With r²SCAN, we obtain for the indium phosphide InP [F-43m] (uniaxial tension along [100] superimposed on a constant hydrostatic pressure of 8 GPa, other stress components relaxed, stress and strain relative to the hydrostatic state) (remark: past the first instability in r2SCAN) a distance between the In-P neighbours that the load stretches most (at 33.8% tensile strain) of 2.633 Å and a distance between the In-P neighbours that the load stretches most (at 35% tensile strain) of 2.636 Å.